Computed values

compound & system & method & remark & solute segregation energy E$_{segr}$ from the film's mid-thickness (negative for favourable segregation) [eV per Al] \\
\hline
a free-standing (001) film of 6 cation layers cut from monoclinic (P21/c) HfO2 & 2×1 cell, bare, doped with 2 Al for Hf and 1 O vacancy per 53 Å² cell, dopants in the second cation layer & PBEsol on r2SCAN+rVV10 geometries & the same calculation in r2SCAN+rVV10 missed its lab check & -0.360 \\
freestanding ZrO$_2$ membrane with ($\bar{1}$11) faces and 6 cation layers, derived from the monoclinic P21/c polymorph & unpassivated, 44 Å² cell containing 2 Al_Zr and 1 oxygen vacancy, dopants in the first cation layer at the surface & r2SCAN on r2SCAN+rVV10 geometries & the same calculation in r2SCAN+rVV10 missed its lab check; the doped film is only metastable with the dopants in the middle & -0.614 \\